PBE0 run on Ba4Cd2BiAs3 (Cm, no. 8) finished: mixing energy relative to Ba2CdBi2 and Ba2CdAs2 in the Cmc21 structure = 7.922 meV/atom